Simulation summary

RuCu2 (P-3m1) was studied in PBEsol, where its lowest optical phonon at the zone centre (negative if imaginary) equals 109.2 cm⁻¹, its resistivity from phonons at 300 K (in the basal plane) equals 11.30 μΩ cm, its resistivity from phonons at 300 K (along c) equals 14.27 μΩ cm, its electron-phonon coupling constant λ equals 0.467 and its electrons' mean free path at 300 K equals 5.928 nm.

CsK2RbAu2P2 (Pm) was studied in r2SCAN, where its hole mass (harmonic mean over directions) equals 2.312 m_e, its highest zone-centre vibration of the computed cell equals 307.0 cm⁻¹ and its energy of mixing from Cs3RbAu2P2 and K3RbAu2P2 in the Pm structure equals 13.53 meV/atom.

Within r2SCAN, YAgCuIn (Imm2) is found to have a volume of 19.6 Å³/atom.

Within HSE06, double perovskite NaBa2O6I is found to have a calculated smallest direct gap of 4.559 eV.

Cu2TaNbO6 (C2/m) was studied in PBEsol (remark: doubtful), where its mean electron effective mass equals 1.68 m_e.

Sc2ZnGa (Fm-3m) was studied in LDA (remark: without LO-TO splitting), where its highest zone-center phonon frequency equals 244 cm-1.

Ag3VS3Se (R3m) was studied in HSE06, where its volume equals 28.4 Å³/atom.

SrZnWO5 (C2/c) was studied in HSE06, where its mean distance from the W site to its 6 nearest neighbours equals 1.907 Å.